Computed values

crystal; space group; case; theory; result; experimental value
Ba2S3; No. 14; -; DFT (r2SCAN); electronic permittivity by r2SCAN 4.75; -
Mg4Ag3Sn; No. 166; -; DFT (r2SCAN); volume 19.2 Å³/atom; -
AgCrO4; No. 2; -; r²SCAN+U; "density 4.39 g/cm³; energy above competing phases 41 meV/atom"; -
LaIrIn4; Cmcm; -; r²SCAN+rVV10; "width of the hyperbolic range of photon energy 0.00 eV; chroma C* 3; lightness L* 79.5; redness a* 2; yellowness b* 2; least plasma energy over polarisations 3.07 eV"; -
Hf11Ga10; No. 139; -; DFT (r2SCAN); net magnetic moment 0.00 μB/atom; -
Na6WP4; No. 186; -; DFT (r2SCAN); "lattice thermal conductivity along a at 300 K by the Boltzmann equation in r2SCAN 1.79 W/(m K); lattice thermal conductivity along b at 300 K by the Boltzmann equation in r2SCAN 1.79 W/(m K); lattice thermal conductivity along c at 300 K by the Boltzmann equation in r2SCAN 2.22 W/(m K); free path beyond which half of the heat is carried at 300 K by the Boltzmann equation in r2SCAN 29.0 nm; mean lattice thermal conductivity with one isotope of each element at 300 K by the Boltzmann equation in r2SCAN 1.93 W/(m K); share of the heat-carrying phonons' scattering that is by four-phonon collisions at 300 K by the Boltzmann equation in r2SCAN 6.4 %"; -
BiNiSe; No. 198; -; r²SCAN+rVV10; net magnetic moment 0.00 μB/atom; -
Y2MgN; No. 63; -; DFT (r2SCAN); volume 21.3 Å³/atom; -
MgHg2Se3; Imm2; -; hybrid DFT (HSE06); volume 28.4 Å³/atom; -
Ti3TlN; No. 63; -; the Boltzmann equation for a metal (on r²SCAN's electron-phonon coupling, with PBEsol's spin-orbit correction); "mean free path of electrons at 300 K in r2SCAN, with any correction for spin-orbit coupling 3.4 nm; phonon-limited resistivity at 300 K in r2SCAN, with any correction for spin-orbit coupling 49.42 μΩ cm; resistivity at 300 K of a square wire 8 nm wide in r2SCAN, with any correction for spin-orbit coupling 31.4 μΩ cm; Drude lifetime of the electrons at 300 K in r2SCAN, with any correction for spin-orbit coupling 10.6 fs; ratio of the highest to the lowest resistivity by direction 4.49; phonon-limited resistivity at 300 K along the best direction 25.59 μΩ cm"; -
Zr2Ti3Si4; No. 14; -; DFT (r2SCAN); "product of λ and the phonons' mean square energy in r2SCAN, with any correction for spin-orbit coupling 260 meV²; logarithmic mean energy of the phonons that couple 27.3 meV"; -
BaTe4O9; No. 15; -; DFT (r2SCAN); "density 5.48 g/cm³; energy above competing phases -1 meV/atom; cohesive energy 4.07 eV/atom"; -
tetragonal diplatinum silicide (101) surface; -; -; DFT (PBEsol); work function 5.01 eV; Pt2Si (I4/mmm): work function 5.6 eV (approximate mid-value of reported values)
Ba2NdAlO5; No. 4; temperature: 300, mass of: Ba, mass: 40.0; Boltzmann equation in r²SCAN, with Ba's mass set to 40; "share of the lattice thermal conductivity that is tunnelling between modes at 300 K by the Boltzmann equation in r2SCAN, with one element's mass changed 53.00 %; share of the heat-carrying phonons' scattering that is by four-phonon collisions at 300 K by the Boltzmann equation in r2SCAN, with one element's mass changed 20.0 %; free path beyond which half of the heat is carried at 300 K by the Boltzmann equation in r2SCAN, with one element's mass changed 1.2 nm; lattice thermal conductivity along a at 300 K by the Boltzmann equation in r2SCAN, with one element's mass changed 1.16 W/(m K); lattice thermal conductivity along b at 300 K by the Boltzmann equation in r2SCAN, with one element's mass changed 1.16 W/(m K); lattice thermal conductivity along c at 300 K by the Boltzmann equation in r2SCAN, with one element's mass changed 1.10 W/(m K)"; -
Mg3In2Se6; R3; -; evGW0; calculated band gap 2.77 eV; -
HoZrCo4; No. 216; -; r²SCAN, with independent particles; "film's extinction coefficient k at 365 nm 3.51; film's refractive index n at 365 nm 2.13"; -